First-principles data

compound & symmetry & system & method & remark & result \\
\hline
SnHfPtSe6 & - & 2D form & MACE-MPA-0 (machine-learned potential) & - & formation energy -0.65 eV per atom \\
NbSn2 & Fddd & (010) facet, d_slab = 7.4 Å & GGA-PBE & - & workfunction 4.18 eV \\
ordered PbS0.8Se0.2 & R-3m & (11-20) facet, d_slab = 4.2 Å & GGA-PBE & - & ionization energy 4.71 eV \\
ordered BaZr0.5Ti0.5O3 & Pmm2 & vanadium-on-Ti substitution, 1-in-4 replacement & GGA-PBEsol & - & net μ_spin per cell 1 μB; highest spin moment of any atom 0.659 μB \\
FeCoB2 & Pmn21 & - & DFT-LDA & - & density of states within about 0.4 eV of the Fermi energy 0.708 states/eV per atom; spin polarization near the Fermi level -50.48 %; highest spin moment of any atom 1.021 μB \\
Mg2Pd3O8 & P63mc & - & GGA-PBEsol & - & lattice parameter a 6.075 Å; c 9.042 Å \\
Li2PbGeS4 & I-42m & Al-on-Ge substitution, 1-in-4 replacement & DFT-LDA & doubtful: it includes the strain energy of another functional's geometry & substitutional energy -0.70 eV \\
molybdenum & - & (111)-oriented slab, thickness ~8 Å, W replacing the outermost Mo atoms & AM05 & - & workfunction 4.13 eV \\